DFT results

r²SCAN+rVV10 gives K₂NaCdCl₅ (Cmc2₁, orthorhombic) a nearest neighbours (Na–Cl) of 2.56 Å, a nearest neighbours (Cd–Cl) of 2.58 Å and a nearest neighbours (K–Cl) of 3.00 Å. r2SCAN predicts that LiAcCd₂O₄ (Cmcm, orthorhombic) has a nearest neighbours (Li–O) of 1.88 Å, a nearest neighbours (Cd–O) of 2.22 Å and a nearest neighbours (Ac–O) of 2.58 Å.